Simulation summary

At the rev-vdW-DF2 level, BiS2 (C2/m) shows a volume per atom of 23.9 Å³ per atom.